Calculated properties

We ran DFT-PBE on a boron atom occupying a germanium lattice site in ordered Sn0.5Ge0.5 (space group No. 129) (1 in 16) (remark: doubtful) and found that its substitution energy E_sub is 1.24 eV.
We ran DFT (LDA) on a niobium atom occupying a molybdenum lattice site in ordered W0.5Mo0.5Se2 (space group No. 187) (under -1.2% of biaxial strain in the (0001) plane, 1 in 4) (remark: doubtful: it includes the strain energy of another functional's geometry) and found that its substitution energy E_sub is -0.37 eV.
We ran PET-OMat-S (machine-learned potential) on Al substituting for Pb (next to 3 S and 3 Se) in Pb5S2Se3 (space group C2/m) (1 in 15) and found that its substitution energy E_sub is -0.04 eV.
We ran PET-OMat-S+D3(BJ) (machine-learned potential) on an antimony atom occupying an arsenic lattice site in ZB GaAs (1 in 16) and found that its substitution energy E_sub is 0.57 eV.
We ran DFT-PBEsol on a germanium atom occupying a silicon lattice site (5-fold site) in In2CaSi2 (space group No. 3) (1 in 12) and found that its substitution energy E_sub is -0.41 eV.
We ran DFT-PBE on a manganese atom occupying a scandium lattice site in ScSbO4 (space group No. 65) (1 in 4) (remark: doubtful) and found that its substitution energy E_sub is 4.97 eV.
When a germanium atom occupying a silicon lattice site in Tc2ThSi2 (space group No. 139) (under +1.6% of biaxial strain in the (001) plane (on the ordered crystal's own axes), 1 in 10) is calculated with MACE-MPA-0 (machine-learned potential), the substitution energy E_sub is 0.60 eV.
We ran PBE+D3(BJ) on Cr substituting for Mo (next to 5 S and 1 Se) in W2Mo2S5Se3 (space group Cm) (1 in 4) (remark: doubtful) and found that its substitution energy E_sub is 0.82 eV.
We ran DFT-r2SCAN on a chlorine atom occupying a sulfur lattice site in antifluorite K2S (1 in 8) (remark: doubtful: it includes the strain energy of another functional's geometry) and found that its substitution energy E_sub is 0.32 eV.
We ran DFT-r2SCAN on an aluminum atom occupying a silicon lattice site in cubic SrSi2 (1 in 16) (remark: doubtful) and found that its substitution energy E_sub is 0.06 eV.
When an arsenic atom occupying a sulfur lattice site in Ga2In2SSe3 (space group No. 156) (1 in 4) is calculated with DFT-r2SCAN (remark: doubtful: it includes the strain energy of another functional's geometry), the substitution energy E_sub is 1.34 eV.
We ran DFT-PBE on Ga substituting for Al in θ-Al2Cu (space group I4/mcm) (1 in 16) and found that its substitution energy E_sub is 0.17 eV.
When V substituting for Nb in TaNb2P3 (space group P-6m2) (1 in 8) is calculated with PET-OMat-S (machine-learned potential), the substitution energy E_sub is 0.68 eV.
We ran vdW-DF-cx on a molybdenum atom occupying a titanium lattice site in Ti2ZrN3 (space group No. 164) (1 in 8) (remark: doubtful: it includes the strain energy of another functional's geometry) and found that its substitution energy E_sub is 3.03 eV.
When O substituting for N in w-BN (space group P63mc) (1 in 18) is calculated with DFT (LDA), the substitution energy E_sub is 2.93 eV.
We ran r²SCAN+D3(BJ)-ATM on a carbon atom occupying a fluorine lattice site in Ta2F (space group No. 69) (1 in 12) (remark: doubtful: it includes the strain energy of another functional's geometry) and found that its substitution energy E_sub is 5.28 eV.